Computed values

Q: What does r2SCAN+rVV10 give for the initially bare GaN(10-10) surface at HF coverage of 4.1 nm⁻² (cell area 0.99 nm²)?
A: The back-bond scission count per cell is 0.0.

Task: estimate the r2SCAN+rVV10 result for OH-covered m-HfO2(-111) with 2.3 nm⁻² on-top and 2.3 nm⁻² bridge-bonded OH, after one-for-one Cl-for-OH exchange of 1.5 OH nm⁻² (cell area 1.31 nm²).
Answer: back-bond scission count per cell 0.0

Q: What does r2SCAN+rVV10 give for initially bare Mo(110), after adsorbing 1.2 S per nm² (0.84 nm² cell)?
A: The back-bond scission count per cell is 0.0.

Q: What does r2SCAN+rVV10 give for initially clean Cu(111) after adsorption of 6.1 H atoms per nm² (cell area 0.66 nm²)?
A: The back-bond scission count per cell is 0.0.

Task: estimate the r2SCAN+rVV10 result for Cl/Ge(100), coverage 4.7 Cl nm⁻², adsorbed on the clean p(2×2) buckled-dimer reconstruction (cell area 1.28 nm²).
Answer: back-bond scission count per cell 0.0

Task: estimate the r2SCAN+rVV10 result for the hydroxylated (0001) surface of wurtzite ZnO, bearing 5.6 bridging OH per nm², after uptake of 1.8 HF per nm² (cell area 1.08 nm²) (remark: a rebuilt layer, which a real surface needn't reach; the polar slab has an unscreened field).
Answer: back-bond scission count per cell 6

Task: estimate the r2SCAN+rVV10 result for initially clean Ir(111) after adsorption of 5.2 F atoms per nm² (cell area 0.76 nm²).
Answer: back-bond scission count per cell 0.0

Q: What does r2SCAN+rVV10 give for monolayer MoS2 with 11.5 O per nm² adsorbed (cell area 1.40 nm²) (remark: a rebuilt layer, which a real surface needn't reach)?
A: The back-bond scission count per cell is 15.

Q: What does r2SCAN+rVV10 give for initially bare rutile TiO2(110), after replacing 1.7 O per nm² by 2 Cl each (1.15 nm² cell) (remark: a rebuilt layer, which a real surface needn't reach; sensitive to the slab's thickness)?
A: The back-bond scission count per cell is 2.

Q: What does r2SCAN+rVV10 give for originally adsorbate-free Si(100) with buckled dimer rows in p(2×2) order, with 6.8 HCl nm⁻² added by adsorption (cell area 1.18 nm²) (remark: a rebuilt layer, which a real surface needn't reach)?
A: The back-bond scission count per cell is 4.

Task: estimate the r2SCAN+rVV10 result for initially clean Ag(100) after adsorption of 9.0 Cl atoms per nm² (cell area 1.33 nm²) (remark: a rebuilt layer, which a real surface needn't reach).
Answer: back-bond scission count per cell 20

Q: What does r2SCAN+rVV10 give for I/NiSi(010) (coverage 0.9 atoms nm⁻², clean starting surface, Pnma cell with b shortest) (cell area 1.13 nm²) (remark: the starting surface has a lower form)?
A: The back-bond scission count per cell is 0.0.

Task: estimate the r2SCAN+rVV10 result for InGaZnO4 (amorphous, initially bare) after O → S substitution at 6.0 nm⁻² (cell area 1.16 nm²) (remark: a rebuilt layer, which a real surface needn't reach; one patch of a glass that a learned potential made).
Answer: back-bond scission count per cell 1

Task: estimate the r2SCAN+rVV10 result for initially bare AlN(10-10), after adsorbing 2.2 HBr per nm² (0.93 nm² cell).
Answer: back-bond scission count per cell 0.0

Task: estimate the r2SCAN+rVV10 result for initially bare Al(100), after adsorbing 6.3 O per nm² (1.27 nm² cell) (remark: a rebuilt layer, which a real surface needn't reach).
Answer: back-bond scission count per cell 18

Task: estimate the r2SCAN+rVV10 result for bixbyite-type In2O3(111) prefluorinated with 3.4 F/nm² in bridge sites, after uptake of 0.6 HF/nm² (cell area 1.78 nm²).
Answer: back-bond scission count per cell 0.0

Task: estimate the r2SCAN+rVV10 result for initially clean Ni(111) after adsorption of 19.2 Cl atoms per nm² (cell area 0.62 nm²) (remark: a lower structure may exist; a rebuilt layer, which a real surface needn't reach).
Answer: back-bond scission count per cell 40

Q: What does r2SCAN+rVV10 give for rearranged OH-terminated amorphous Al2O3 with 5.4 OH/nm² replaced by Cl (cell area 1.11 nm²) (remark: a rebuilt layer, which a real surface needn't reach; one patch of a glass that a learned potential made)?
A: The back-bond scission count per cell is 5.

Q: What does r2SCAN+rVV10 give for initially bare monoclinic ZrO2(-111), after replacing 5.3 O per nm² by S (1.33 nm² cell)?
A: The back-bond scission count per cell is 0.0.

Task: estimate the r2SCAN+rVV10 result for initially clean NiAl(110) after adsorption of 17.3 N atoms per nm² (cell area 0.92 nm²) (remark: a rebuilt layer, which a real surface needn't reach).
Answer: back-bond scission count per cell 56

Task: estimate the r2SCAN+rVV10 result for a rearranged form of bare C54-TiSi2(001), after adsorbing 5.1 H per nm² (cell area 1.57 nm²).
Answer: back-bond scission count per cell 0.0

Task: estimate the r2SCAN+rVV10 result for F-exchanged β-Si3N4(0001) (initially 6.0 OH and 6.0 NH per nm², 6.0 OH per nm² replaced by F) (cell area 1.50 nm²) (remark: the starting surface has a lower form).
Answer: back-bond scission count per cell 0.0

Task: estimate the r2SCAN+rVV10 result for initially clean TiN(100) after adsorption of 5.6 Cl atoms per nm² (cell area 0.71 nm²).
Answer: back-bond scission count per cell 0.0

Q: What does r2SCAN+rVV10 give for the β-Ga2O3 (010) facet (fluorinated, rearranged, F in terminal and bridging positions) after an areal HF uptake of 0.7 nm⁻² (cell area 1.37 nm²) (remark: a rebuilt layer, which a real surface needn't reach)?
A: The back-bond scission count per cell is 1.

Q: What does r2SCAN+rVV10 give for initially clean Pt(111) after adsorption of 5.0 I atoms per nm² (cell area 0.80 nm²) (remark: r2SCAN+rVV10's magnetism here may be an artefact)?
A: The back-bond scission count per cell is 0.0.

Q: What does r2SCAN+rVV10 give for Si0.5Ge0.5(100)-(2×1), with one H on each dimer atom, after adsorbing 19.6 O per nm² (1.23 nm² cell) (remark: a rebuilt layer, which a real surface needn't reach; one random arrangement of the alloy)?
A: The back-bond scission count per cell is 26.

Task: estimate the r2SCAN+rVV10 result for originally bare cubic-phase TaN(100) in which 2.6 N per nm² were replaced by 3 Cl apiece (cell area 0.77 nm²) (remark: r2SCAN+rVV10's magnetism here may be an artefact; the starting surface has a lower form).
Answer: back-bond scission count per cell 0.0

Q: What does r2SCAN+rVV10 give for the (0001) face of low quartz (SiO2), initially adsorbate-free and closed by Si–O–Si linkages, with HCl adsorbed to an areal density of 0.7 nm⁻² (cell area 1.44 nm²) (remark: a rebuilt layer, which a real surface needn't reach)?
A: The back-bond scission count per cell is 1.

Task: estimate the r2SCAN+rVV10 result for surface-hydroxylated bixbyite Y2O3(111) (3.1 × 10¹⁴ bridging OH/cm²) after HF uptake of 1.0 × 10¹⁴ cm⁻² (cell area 1.94 nm²).
Answer: back-bond scission count per cell 0.0

Task: estimate the r2SCAN+rVV10 result for initially bare CoSi2(111), ending in a Si-Co-Si trilayer, after adsorbing 16.4 F per nm² (cell area 1.10 nm²) (remark: a rebuilt layer, which a real surface needn't reach; r2SCAN+rVV10's magnetism here may be an artefact).
Answer: back-bond scission count per cell 16

Task: estimate the r2SCAN+rVV10 result for initially clean InP(110) after adsorption of 1.4 F atoms per nm² (cell area 1.47 nm²).
Answer: back-bond scission count per cell 0.0

Task: estimate the r2SCAN+rVV10 result for initially clean GaAs(110) after adsorption of 8.9 Cl atoms per nm² (cell area 1.35 nm²) (remark: a rebuilt layer, which a real surface needn't reach).
Answer: back-bond scission count per cell 14